Computed values

CsCl-type NiAl(110) roughened by a compact island of about half a monolayer of its own atoms, 93 Å² surface cell; DFT-r2SCAN (remark: not checked against measurements); share of surface-reflected electrons that conserve k∥ 0.29; share of reflected electrons that change band 0.15
fcc Cu(110) with an O coverage of 12.9 atoms/nm², randomly deposited and annealed, mean of 2 samples, 108 Å² surface cell; DFT-r2SCAN (remark: not checked against measurements; some of the deposited atoms didn't stay; a lower electronic state was found but not used); share of surface-reflected electrons that conserve k∥ 0.38; share of reflected electrons that change band 0.00
O/NiSi2(111) (fluorite, Si-terminated, 15.9 O atoms/nm², random deposition + anneal), mean of 2 samples, cut with its top layer 0.78 Å above the next (Ni) layer, 151 Å² surface cell; DFT-r2SCAN (remark: not checked against measurements); share of surface-reflected electrons that conserve k∥ 0.57; share of reflected electrons that change band 0.35
Si3N4-capped fcc Cu(110) with a thin, melt-quenched cap, layer of 51 atoms per nm², mean of 2 samples, 108 Å² surface cell; DFT-r2SCAN (remark: not checked against measurements; a learned potential made the layer); share of surface-reflected electrons that conserve k∥ 0.30; share of reflected electrons that change band 0.00
D022 Al3Hf(112) roughened by 0.5 monolayer of its own atoms on random lattice sites, mean of 2 samples, 116 Å² surface cell; DFT-r2SCAN (remark: not checked against measurements); share of surface-reflected electrons that conserve k∥ 0.36; share of reflected electrons that change band 0.33
Al-terminated C2/m CuAl(001) with 15.8 O atoms per nm², deposited at random and annealed, mean of 2 samples, cut with its top layer 0.22 Å above the next (Al) layer, termination variant 1, 146 Å² surface cell, cell with β = 125°; DFT-r2SCAN (remark: not checked against measurements; the bare face reconstructs in this cell); share of surface-reflected electrons that conserve k∥ 0.60; share of reflected electrons that change band 0.47
C-covered RuAl(110) (CsCl structure type), 8.0 C atoms nm⁻², random deposition followed by annealing, mean of 2 samples, 101 Å² surface cell; DFT-r2SCAN (remark: not checked against measurements); share of surface-reflected electrons that conserve k∥ 0.61; share of reflected electrons that change band 0.38
C1 (fluorite) CoSi2(110) with one Cl* adsorbate per cell, 120 Å² surface cell; DFT-r2SCAN (remark: not checked against measurements; the bare face reconstructs in this cell); share of surface-reflected electrons that conserve k∥ 0.74; share of reflected electrons that change band 0.38
(111) surface of L1_2 Al3Zr with one C adatom per cell, 116 Å² surface cell; DFT-r2SCAN (remark: not checked against measurements; a wider cell would probably scatter more); share of surface-reflected electrons that conserve k∥ 0.66; share of reflected electrons that change band 0.21
F/NiSi(001) (MnP type, Si termination, 1 adatom/cell), cut with its top layer 0.59 Å above the next (Ni) layer, 103 Å² surface cell; DFT-r2SCAN (remark: not checked against measurements; the bare face reconstructs in this cell); share of surface-reflected electrons that conserve k∥ 0.72; share of reflected electrons that change band 0.30
CsCl-type RhAl(110) with one adsorbed N atom per cell, 100 Å² surface cell; DFT-r2SCAN (remark: not checked against measurements; a wider cell would probably scatter more); share of surface-reflected electrons that conserve k∥ 0.81; share of reflected electrons that change band 0.13
CsCl-type RhAl(110) under a thin melt-quenched TiN layer, layer of 44 atoms per nm², mean of 2 samples, 100 Å² surface cell; DFT-r2SCAN (remark: not checked against measurements; a learned potential made the layer; so thin a layer can crystallize, which makes the result depend on the cell; a wider cell would probably scatter more); share of surface-reflected electrons that conserve k∥ 0.68; share of reflected electrons that change band 0.21